Computed values

According to r2SCAN+rVV10, a free-standing Hf₀.₅Zr₀.₅O₂ slab (parent phase: tetragonal P42/nmc, orientation: (001), cation layers: 6) (hkl relative to a 3.6 Å × 3.6 Å × 5.2 Å cell, alternating Hf and Zr cation planes, each surface covered with 1 HF per 26 Å² cell) (remark: not checked against measurements; the film left that phase as it relaxed, and what it became depends on the search; sensitive to the arrangement of H) has a separation of cation layers 1 and 2 (layer 1 at the face with the higher vacuum level) of 2.665 Å, a separation of cation layers 2 and 3 (layer 1 at the face with the higher vacuum level) of 2.675 Å, a separation of cation layers 3 and 4 (layer 1 at the face with the higher vacuum level) of 2.662 Å, a separation of cation layers 4 and 5 (layer 1 at the face with the higher vacuum level) of 2.675 Å and a separation of cation layers 5 and 6 (layer 1 at the face with the higher vacuum level) of 2.654 Å.
At the r2SCAN+rVV10 level, free-standing α-Ga₂O₃ in the corundum structure (R3̄c, (101̄0) slab, thickness = 9 cation layers) (indexed with a = 5.0 Å, b = 5.0 Å, c = 13.4 Å, no adsorbates) (remark: not checked against measurements) shows an interlayer spacing between cation layers 1 and 2 (numbered from the surface, averaged over both faces) of 1.126 Å, an interlayer spacing between cation layers 2 and 3 (numbered from the surface, averaged over both faces) of 1.634 Å, an interlayer spacing between cation layers 3 and 4 (numbered from the surface, averaged over both faces) of 1.375 Å and an interlayer spacing between cation layers 4 and 5 (numbered from the surface, averaged over both faces) of 1.458 Å.
At the r2SCAN+rVV10 level, a free-standing rutile (P42/mnm) TiO₂(001) slab with 10 cation layers (2×2 surface unit cell, area 84 Å², HF adsorbed on both sides, 4 on each) (remark: not checked against measurements) shows an interlayer spacing between cation layers 1 and 2 (numbered from the surface, averaged over both faces) of 1.196 Å, an interlayer spacing between cation layers 2 and 3 (numbered from the surface, averaged over both faces) of 1.733 Å, an interlayer spacing between cation layers 3 and 4 (numbered from the surface, averaged over both faces) of 1.260 Å, an interlayer spacing between cation layers 4 and 5 (numbered from the surface, averaged over both faces) of 1.684 Å and an interlayer spacing between cation layers 5 and 6 (numbered from the surface, averaged over both faces) of 1.280 Å.